Simulation summary

Compound	Case	Functional	Mean Born effective charge of Ni [e]	Mean Born effective charge of Hf [e]	Mean Born effective charge of Zr [e]	Mean Born effective charge of O [e]
vacancy-compensated Ni-doped Hf$_{0.5}$Zr$_{0.5}$O$_{2}$ (monoclinic, P21/c) with 9.38% Ni on cation sites and 4.69% vacancies on O sites	fully relaxed Zr$_{15}$Hf$_{14}$Ni$_{3}$O$_{61}$ supercell, one special quasi-random structure	r2SCAN+rVV10	2.11	5.12	5.19	-2.55